Compound; Symmetry; Case; Theory; Remark; N(E) within ~0.4 eV of EF [states/eV per atom]
SiGe; Iba2; substitutional As on the Ge site (AsGe), 1 out of 16; DFT (PBE); -; 0.209
MgLi2; Cmcm; -; rSCAN; -; 0.461
YB6; Pm-3m; neutral N interstitial, 28-atom cell; r2SCAN meta-GGA; -; 0.144
CoRhV2Ge2; Pmn21; -; r2SCAN meta-GGA; -; 0.797
FeB-type TiSi; Pnma; -; DFT-LDA; -; 0.419
Nb2Sc2BC; Cm; substitutional P on the C site (PC) (next to 4 Nb and 2 Sc), 1 out of 4; DFT (PBE); -; 0.617
Ti3Zr2HfN6; P1; -; r2SCAN+SOC; -; 0.389
ZrTiV2Co4Si4; Pm; -; DFT-LDA; -; 0.829
Pt5S2Se8; P1; neutral S vacancy (VS) (site 1 of 2), 30-atom simulation cell; rev-vdW-DF2; -; 0.283
Hf6C5; C2/m; -; r2SCAN+rVV10; -; 0.210
PdIrGe; P4/nmm; -; DFT (PBE); -; 0.675
Al2CaSrO6; P4/mmm; -; DFT (PBE); doubtful; 0.603
NiTiSi2; Pmmm; substitutional Ta on the Ti site (TaTi), biaxial ε∥ = +1.5% on (010) ≡ {110}_tet, 25% Ta; LDA (VWN); -; 0.504
Ti3WC4; R-3m; neutral C vacancy (VC) (next to 3 Ti and 3 W), 32-atom simulation cell; r2SCAN meta-GGA; -; 0.254
AlInTi4C2; P-6m2; -; DFT (PBEsol); -; 0.392
Pt2Si; P31m; neutral Pt-on-Si antisite defect (PtSi) (site 2 of 2), 27-atom simulation cell; optB88-vdW; -; 0.420